Calculated properties

r2SCAN predicts that Ga5AlP6 (gallium aluminum phosphide) in C222 (+1.2% biaxial strain in the (001) plane) has a longest Ga–X distance (X = first-shell neighbor) of 2.375 Å and a strain perpendicular to the (001) plane of -1.056 %.